With PBEsol, we obtain for CdHgSTe (Cm) (+1.2% shear strain between [010] and [001]) a lowest ω_opt(Γ) (< 0 if imaginary) of 21.52 cm^-1.

Calculations on kyawthuite (SbBiO4) with HSE06 yield a lowest ω_opt(Γ) (< 0 if imaginary) of 71.46 cm^-1.

With PBEsol, we obtain for CaZnOS (#186) (+1.5% [11-20] uniaxial strain) a lowest ω_opt(Γ) (< 0 if imaginary) of 66.08 cm^-1, a mean electronic dielectric constant ε∞ of 4.947 and a static refractive index n(0) averaged over directions of 2.224.

With r²SCAN, we obtain for WRuNi2 (#119) a lowest ω_opt(Γ) (< 0 if imaginary) of 147.5 cm^-1.

Calculations on Cs2LiInF6 (P-3m1) (+0.75% shear strain between [11-20] and [0001]) with PBEsol yield a lowest ω_opt(Γ) (< 0 if imaginary) of 39.65 cm^-1.

Calculations on MgCdSSe (#156) (biaxially strained by -1.5% in the (0001) plane) with PBEsol yield a lowest ω_opt(Γ) (< 0 if imaginary) of 52.05 cm^-1, a Tr(κL)/3 at room temperature of 7.384 W/m-K, a κL (⊥ c, 300 K) of 8.098 W/m-K, a κL,c(300 K) of 5.957 W/m-K and an orientation-averaged phonon thermal conductivity at room temperature for isotopically pure material of 7.587 W/m-K.

With r²SCAN, we obtain for Rb2ZnGeSe4 (#121) (under biaxial strain of -3% in the (100) plane, other dimensions fixed) a lowest ω_opt(Γ) (< 0 if imaginary) of 54.34 cm^-1, a mean electronic dielectric constant ε∞ of 5.111 and a static refractive index n(0) averaged over directions of 2.261.

With PET-OMat-S (machine-learned potential), we obtain for Hf2ZnN (#194) a lowest ω_opt(Γ) (< 0 if imaginary) of 39.32 cm^-1.

Calculations on BiAsO4 (#88) with MACE-MPA-0 (machine-learned potential) yield a lowest ω_opt(Γ) (< 0 if imaginary) of 70.46 cm^-1.

Calculations on Ba2LaNbO6 (I4/m) (-0.8% uniaxial strain along [100]) with r²SCAN yield a lowest ω_opt(Γ) (< 0 if imaginary) of -47.23 cm^-1.

With PET-OMAD-S (machine-learned potential), we obtain for CoAl2 (#139) a lowest ω_opt(Γ) (< 0 if imaginary) of 223.4 cm^-1.

With rev-vdW-DF2, we obtain for PbF4 (#139) a lowest ω_opt(Γ) (< 0 if imaginary) of 108.2 cm^-1.

With rev-vdW-DF2, we obtain for SiS2 (#137) a lowest ω_opt(Γ) (< 0 if imaginary) of 47.24 cm^-1, a Tr(κL)/3 at room temperature of 38.30 W/m-K, a κL (⊥ c, 300 K) of 56.79 W/m-K, a κL,c(300 K) of 1.332 W/m-K and an orientation-averaged phonon thermal conductivity at room temperature for isotopically pure material of 39.61 W/m-K.

Calculations on L12 TiAl3 (Pm-3m) (-0.5% biaxial strain in the (001) plane) with PET-MAD-S 1.6 (machine-learned potential) yield a lowest ω_opt(Γ) (< 0 if imaginary) of 276.8 cm^-1.

With r²SCAN, we obtain for Pb4CGe3 (P-4m2) (+3% biaxial strain in the (001) plane) a lowest ω_opt(Γ) (< 0 if imaginary) of 29.44 cm^-1.

Calculations on ordered Ba0.5Sr1.5Zn (#99) (+1% [001] uniaxial strain) with HSE06 yield a lowest ω_opt(Γ) (< 0 if imaginary) of 29.34 cm^-1.

With r²SCAN, we obtain for Ag2In3 (#164) a lowest ω_opt(Γ) (< 0 if imaginary) of 45.93 cm^-1.

With MACE-MPA-0+D3(BJ) (machine-learned potential), we obtain for β-Cu2HgI4 (#121) (-1.5% [001] uniaxial strain) a lowest ω_opt(Γ) (< 0 if imaginary) of 32.39 cm^-1.

With PBEsol, we obtain for BaSrZn2SiGa (#156) a lowest ω_opt(Γ) (< 0 if imaginary) of 61.90 cm^-1, a basal-plane ρe-ph at room temperature of 43.84 uOhm cm, a c-axis resistivity due to electron-phonon scattering at room temperature of 449.5 uOhm cm, an electron-phonon coupling strength λ of 0.708 and an electronic mean free path ℓ at room temperature of 3.568 nm.

With r²SCAN, we obtain for LaFe2C2 (#139) (biaxially strained by +3% in the (001) plane) a lowest ω_opt(Γ) (< 0 if imaginary) of 93.79 cm^-1.

With vdW-DF3-opt1, we obtain for Ti2N2O (#139) a lowest ω_opt(Γ) (< 0 if imaginary) of 198.0 cm^-1.

With r²SCAN, we obtain for CoPSe (P213) (on the lattice of RhPSe) a lowest ω_opt(Γ) (< 0 if imaginary) of 145.3 cm^-1.

With PBEsol, we obtain for ordered W0.4Mo0.6C (#187) a lowest ω_opt(Γ) (< 0 if imaginary) of 103.5 cm^-1, a basal-plane ρe-ph at room temperature of 8.223 uOhm cm, a c-axis resistivity due to electron-phonon scattering at room temperature of 11.23 uOhm cm, an electron-phonon coupling strength λ of 0.170 and an electronic mean free path ℓ at room temperature of 23.38 nm.

Calculations on LiAlSiO4 (#82) with PBEsol yield a lowest ω_opt(Γ) (< 0 if imaginary) of 229.6 cm^-1, a mean electronic dielectric constant ε∞ of 2.609, a Tr(κL)/3 at room temperature of 11.90 W/m-K, a κL (⊥ c, 300 K) of 11.16 W/m-K, a κL,c(300 K) of 13.36 W/m-K and an orientation-averaged phonon thermal conductivity at room temperature for isotopically pure material of 12.01 W/m-K.